Simulation summary

| compound | space group | system | theory | remark | result |
|---|---|---|---|---|---|
| gaseous V(NEtMe)3 | - | name: tris(ethylmethylamido)vanadium | ωB97X-D3(BJ) | - | length of the shortest bond between central V and ligand N 1.874 angstrom; longest centre–ligand distance r_max(V–N) 1.882 angstrom; θ_min(N–V–N) 114 deg; largest nitrogen–vanadium–nitrogen bond angle 119 deg |
| defect complex of an oxygen vacancy and an added nitrogen atom near the a-HfO2/a-InGa3Zn2O8 heterointerface | - | within non-crystalline InGa3Zn2O8, 2.5 Å from interface no. 1 | HISS | one site in one model; a metastable level in HSE06; includes a wider rearrangement of the stack; the same calculation in HSE06 missed its lab check | +2/+1 CTL referenced to the VBM of amorphous InGa3Zn2O8 2.67 eV |
| reaction NiCp2(g) + 1/2 Si2H6(g) → NiSi(s) + 2 CpH(g) + 1/2 H2(g) | - | - | RPBE//rev-vdW-DF2 | this method missed its lab check, putting depositions too far uphill | E_elec(products) − E_elec(reactants) -1.95 eV; Gibbs free energy of reaction at 200 °C and 1 bar partial pressure of each gas -2.42 eV; Gibbs free energy of reaction at 300 °C and 1 bar partial pressure of each gas -2.54 eV; Gibbs free energy of reaction at 400 °C and 1 bar partial pressure of each gas -2.65 eV |
| trinickel aluminide (Ni3Al) | Pm-3m | carbon diffusing interstitially, in 1 bar CH4 + 1 bar H2, dilute limit assumed, compound phases excluded | r2SCAN + harmonic transition-state theory | not checked against measurements; run without spin, though r2SCAN would give the crystal moments; beyond the dilute limit, so only a formal value | log10 permeability in atoms/(m·s) at 400 °C 2.5; log10 permeability in atoms/(m·s) at 800 °C 12.3 |